Calculated properties

DFT-r2SCAN run on NaCl in Fm-3m, pure shear stress on the (110) plane in the [1-10] direction (remark: on a k-mesh that may miss the band edges) finished: theoretical bandgap under a shear strain of 0% = 6.02 eV, theoretical bandgap under a shear strain of 1.4% = 6.01 eV, theoretical bandgap under a shear strain of 3.5% = 5.99 eV, theoretical bandgap under a shear strain of 7% = 5.95 eV, theoretical bandgap under a shear strain of 10.5% = 5.88 eV, theoretical bandgap under a shear strain of 14% = 5.80 eV